When Na on Al's site in AlSb (space group F-43m) (charge -2) is calculated with r²SCAN, the on-site force constant of Na (softest direction) is 4.0 eV/Å², the on-site force constant of Na (intermediate direction) is 4.0 eV/Å² and the on-site force constant of Na (stiffest direction) is 4.1 eV/Å².

When a sodium interstitial in bixbyite In2O3 (charge +1) is calculated with HSE06, the on-site force constant of Na (softest direction) is 8.4 eV/Å², the on-site force constant of Na (intermediate direction) is 8.9 eV/Å² and the on-site force constant of Na (stiffest direction) is 8.9 eV/Å².